Simulation summary

rhombohedral CsPbF3 by G₀W₀@r²SCAN (with r²SCAN's spin-orbit coupling added) → calculated direct QP gap (G₀W₀+SOC) 5.23 eV, lowest direct bandgap relative to the fundamental bandgap (one-shot GW with spin-orbit interaction) 0.02 eV
RbKLuF5 (C2/m) by r²SCAN+rVV10 (remark: without LO-TO splitting) → top zone-centre optical mode 473 cm-1
Au3 Ca1 Pd2 (P6/mmm) by r2SCAN meta-GGA → net spin moment 0.00 Bohr magnetons per atom
Ag1 Lu1 Pb1 (P63mc) by PBEsol with the coupling to phonons → electronic specific heat coefficient γ 1.23 mJ/(mol K²)
F4 Li1 O1 Ta1 (Pnma) by r2SCAN meta-GGA → calculated density 3.84 g/cc, energy relative to competing phases 4 meV atom⁻¹, energy of cohesion 5.66 eV atom⁻¹
Fe1 Ni7 O8 (Fm-3m) by r²SCAN+U → calculated density 6.65 g/cc, energy relative to competing phases 24 meV atom⁻¹
RbNaTiTe3 (Cmcm) by r²SCAN, of the electrons alone, at long wavelengths → birefringence 0.817, real part of the refractive index 2.587
Au3 Cu1 S2 (R-3m) by r²SCAN+rVV10 → electron density-of-states effective mass 0.44 m_0, effective electron mass mn* in the direction of lowest mass 0.20 m_0, maximum directional electron effective mass 0.30 m_0, interband spacing to the next-higher band at the electron band edge 0.00 eV, hole density-of-states effective mass 2.08 m_0, smallest principal effective mass of holes 1.58 m_0